First-principles data

formula  space group  case  theory  closest S-Cu contact [Å]  off-centre shift of sulfur relative to its lattice site [Å]
cubic copper  Fm-3m, cubic  substitutional P-S pair (both on Cu sites), cell with 108 lattice sites, actual separation 3.69 Å, nominal site separation 3.57 Å, 4 mutual host neighbours  r2SCAN  2.50  0.10